Co7Ni2Cu [P3m1]; PBEsol; lattice parameter a: 2.455 Å; lattice parameter c: 20.00 Å; density: 9.438 g/cm^3; average distance from each atom to its closest neighbor: 2.420 Å; minimum first-shell distance around Cu: 2.455 Å; maximum first-shell bond length around copper: 2.531 Å
In2AlP2As [P3m1]; LAK; me*: 0.14 m_0